Computed values

Calculations on a two-dimensional (2D) nanosheet of Ta4ZnNiSe10 with DFT-PBEsol (remark: doubtful: it includes the strain energy of another functional's geometry) yield a mixing enthalpy ΔH_mix with respect to Ta2NiSe5 and Ta2ZnSe5 in the same 2D structure of 14.16 meV per atom.